Calculated properties

- vacancy on the Si site near the SiO2-on-4H-SiC(1-100) interface, d = 0.2 Å into 4H-SiC (interface 2), bonds to 3 C + 1 O: r2SCAN meta-GGA (remark: one site in one model; the defect moves or rebonds away from this site; the same calculation in HSE06 missed its lab check) effective correlation energy U (charge +1) 0.65 eV
- amorphous In-Ga-Zn oxide (In:Ga:Zn = 3:2:1), Zn atom (bonded to 5 O at 1.97 to 2.16 Å), defect-free, quenched sample 6: LAK on r²SCAN geometries (remark: such values missed their lab check; a learned potential made the glass; the sign means little, as η is near 1) quadrupole coupling C_Q of ⁶⁷Zn -18.1 MHz
- monoclinic ZrO2, technetium-on-zirconium substitution (Tc(Zr)), charge +2, spin 1/2, about C1 symmetry, nucleus: O with 1 Tc at 1.97 Å and 3 Zr at 2.23 to 2.38 Å, 1.97 Å from the atom with the most spin: r²SCAN on HSE06 geometries quadrupole coupling eQVzz/h of ¹⁷O -4.73 MHz, net spin on the atom (in its Voronoi cell) 0.024 electrons
- diamond cubic Si, gold substitutional adjacent to a vanadium interstitial defect, global-minimum configuration found for each charge state: r2SCAN meta-GGA (remark: the spin is unsure) relaxation volume (charge 0) 8.7 Å³, slope of the formation energy with tensile biaxial strain in the (001) plane (charge 0, minimum over orientations) -67 meV/%, slope of the formation energy with tensile biaxial strain in the (001) plane (charge 0, maximum over orientations) -67 meV/%, slope of the formation energy with tensile strain under uniaxial stress along [110] (charge 0, minimum over orientations) -41 meV/%, slope of the formation energy with tensile strain under uniaxial stress along [110] (charge 0, maximum over orientations) -22 meV/%
- polar orthorhombic ZrO2 (space group 29) with cation-site In at 6.25% and compensating O vacancies on 1.56% of the O sublattice, epitaxially strained to the (001) plane of the polar phase at +2% biaxial strain, in its own lowest-energy orientation, single Zr30In2O63 SQS: r²SCAN+rVV10 (remark: not checked against measurements) shortest edge of the pseudocubic cell 5.010 Å, middle edge of the pseudocubic cell 5.170 Å, longest edge of the pseudocubic cell 5.375 Å
- Al7BN8 (space group Cm, #8), silver-on-boron substitution (Ag(B)), ordered alloy, chemical potentials referenced to the elemental phases: rev-vdW-DF2 with HSE06 band edges (remark: not converged with the cell's size; not checked against measurements) formation energy with Fermi level in mid gap 3.53 eV, most stable charge with Fermi level in mid gap -2 e
- a bilayer of GaSe-type Ga2SSe (Se-Ga-Ga-S from the bottom) on SnS2 in AbC CaaC stacking, sites lettered from the bottom, anions in capitals, strained to a common lattice: optB86b-vdW (remark: not checked against measurements; sensitive to the choice of valence shells) energy relative to AbC AbbA stacking 74.92 meV per unit cell, interlayer spacing between the facing atomic planes 3.761 Å
- gas-phase ligand exchange SnCl2 + Si(CH3)3(N(CH3)2) → Sn(N(CH3)2)Cl + SiCl(CH3)3: ωB97M-V//ωB97X-D3(BJ) (remark: not checked against measurements) activation enthalpy at 298 K (from separated reactants, singlet path) 48.6 kJ/mol